amorphous 2:1:3 indium-gallium-zinc oxide, O atom (neighbours Zn at 1.91 Å (which has 4 O), In at 2.06 Å (5 O), In at 2.14 Å (4 O); 3.15 Å from the defect) at an O vacancy (charge 0; the missing O was bonded to 1 In and 3 Zn; nearest metals In at 1.4 Å, Zn at 1.9 Å, Zn at 2.0 Å, Zn at 2.2 Å and Zn at 3.2 Å), broadening of 1 eV, energy axis shifted so the ZnO peak matches experiment by r2SCAN with half a core hole (remark: such values missed their lab check; a learned potential made the glass) -> peak energy of the O K-edge absorption (5th of 5 peaks) 544.1 eV